Simulation summary

Q: What does rev-vdW-DF2 give for a neutral Ge-on-Sc antisite in Sc2Ge2Te5 (P-3m1) (36-atom cell, from the pure elements)?
A: The defect formation energy is 2.80 eV.